Computed values

DD-r²SCAN gives a Sc_Ga-Hᵢ pair in wurtzite GaN in #186 (lowest-energy configuration for each charge state) (remark: not checked against measurements) a relaxation volume (charge +1, Fermi level at the valence band top) of 8.6 Å³, a relaxation volume (charge +1, Fermi level at the conduction band bottom) of 14.6 Å³, a slope of the formation energy with tensile biaxial strain in the (001) plane (charge +1, Fermi level at the valence band top) of -218 meV/%, a slope of the formation energy with tensile strain under uniaxial stress along [100] (charge +1, Fermi level at the valence band top, minimum over orientations) of -90 meV/% and a slope of the formation energy with tensile strain under uniaxial stress along [100] (charge +1, Fermi level at the valence band top, maximum over orientations) of -65 meV/%.
r2SCAN gives Cl trapped at a vacancy of Si in WSi2 in I4/mmm (Cl next to 5 W and 5 Si) (remark: rough, from a coarse k-mesh) a relaxation volume of 5.8 Å³.
HSE06 predicts that a Mg_Si-Hᵢ pair in quartz (SiO₂) in #154 (lowest-energy configuration for each charge state) (remark: not checked against measurements) has a relaxation volume (charge -1, Fermi level at the valence band top) of 19.5 Å³, a relaxation volume (charge -1, Fermi level at the conduction band bottom) of 2.6 Å³, a slope of the formation energy with tensile biaxial strain in the (001) plane (charge -1, Fermi level at the valence band top) of -104 meV/%, a slope of the formation energy with tensile strain under uniaxial stress along [100] (charge -1, Fermi level at the valence band top, minimum over orientations) of -75 meV/% and a slope of the formation energy with tensile strain under uniaxial stress along [100] (charge -1, Fermi level at the valence band top, maximum over orientations) of -8 meV/%.
DD-r²SCAN gives a C_O-La_Zr pair in HfZrO₄ in #7 (alloy with ordered site occupancies, energetically preferred defect structure taken separately for each charge) (remark: not checked against measurements) a relaxation volume (charge 0) of 15.5 Å³.
r2SCAN gives a Be_Al-V_N pair in wurtzite AlN in #186 (lowest-energy configuration for each charge state) (remark: not checked against measurements) a relaxation volume (charge +2, Fermi level at the valence band top) of 3.4 Å³, a relaxation volume (charge +2, Fermi level at the conduction band bottom) of 16.9 Å³, a slope of the formation energy with tensile biaxial strain in the (001) plane (charge +2, Fermi level at the valence band top) of 71 meV/%, a slope of the formation energy with tensile strain under uniaxial stress along [100] (charge +2, Fermi level at the valence band top, minimum over orientations) of 14 meV/% and a slope of the formation energy with tensile strain under uniaxial stress along [100] (charge +2, Fermi level at the valence band top, maximum over orientations) of 47 meV/%.
DD-r²SCAN gives a Fe_Ga-Mg_Ga pair in β-Ga₂O₃ (lowest-energy configuration for each charge state) (remark: not checked against measurements) a relaxation volume (charge -1, Fermi level at the valence band top) of 5.0 Å³ and a relaxation volume (charge -1, Fermi level at the conduction band bottom) of -2.2 Å³.
r2SCAN predicts that Al on Ge's site next to interstitial O in diamond-cubic Ge in Fd-3m (in its lowest form at each charge) has a relaxation volume (charge -1, Fermi level at the valence band top) of 15.7 Å³, a relaxation volume (charge -1, Fermi level at the conduction band bottom) of 8.3 Å³, a slope of the formation energy with tensile biaxial strain in the (001) plane (charge -1, Fermi level at the valence band top, minimum over orientations) of -93 meV/%, a slope of the formation energy with tensile biaxial strain in the (001) plane (charge -1, Fermi level at the valence band top, maximum over orientations) of -91 meV/%, a slope of the formation energy with tensile strain under uniaxial stress along [110] (charge -1, Fermi level at the valence band top, minimum over orientations) of -80 meV/% and a slope of the formation energy with tensile strain under uniaxial stress along [110] (charge -1, Fermi level at the valence band top, maximum over orientations) of -11 meV/%.
HSEsol predicts that a F_O-Lu_Hf pair in baddeleyite-type HfO₂ (lowest-energy configuration for each charge state) (remark: not checked against measurements) has a relaxation volume (charge +1, Fermi level at the valence band top) of 3.2 Å³ and a relaxation volume (charge +1, Fermi level at the conduction band bottom) of 5.1 Å³.
r2SCAN gives a Cd_Ga-O_P pair in zinc-blende GaP in #216 (lowest-energy configuration for each charge state) (remark: not checked against measurements) a relaxation volume (charge 0) of -8.5 Å³, a slope of the formation energy with tensile biaxial strain in the (001) plane (charge 0) of 54 meV/%, a slope of the formation energy with tensile strain under uniaxial stress along [110] (charge 0, minimum over orientations) of 19 meV/% and a slope of the formation energy with tensile strain under uniaxial stress along [110] (charge 0, maximum over orientations) of 34 meV/%.
r2SCAN predicts that Cr_Sn in rutile SnO₂ in #136 (lowest-energy configuration for each charge state) (remark: the spin is unsure; not checked against measurements) has a relaxation volume (charge +1, Fermi level at the valence band top) of -9.5 Å³ and a relaxation volume (charge +1, Fermi level at the conduction band bottom) of -0.9 Å³.
r2SCAN predicts that Arᵢ in RuO₂ in #136 (lowest-energy site, Ar coordinated by 7 O and 1 Ru, host Ru pushed off lattice sites) (remark: run without spin, though r2SCAN would give the crystal moments; rough, from a coarse k-mesh) has a relaxation volume of 21.8 Å³.
r2SCAN predicts that S_As in CuAu-I ordered InGaAs₂ (alloy with ordered site occupancies, energetically preferred defect structure taken separately for each charge) (remark: not checked against measurements) has a relaxation volume (charge +1, Fermi level at the valence band top) of -1.4 Å³, a relaxation volume (charge +1, Fermi level at the conduction band bottom) of 14.0 Å³, a slope of the formation energy with tensile biaxial strain in the (001) plane (charge +1, Fermi level at the valence band top) of -29 meV/%, a slope of the formation energy with tensile strain under uniaxial stress along [100] of the tetragonal cell (charge +1, Fermi level at the valence band top, minimum over orientations) of -20 meV/% and a slope of the formation energy with tensile strain under uniaxial stress along [100] of the tetragonal cell (charge +1, Fermi level at the valence band top, maximum over orientations) of -9 meV/%.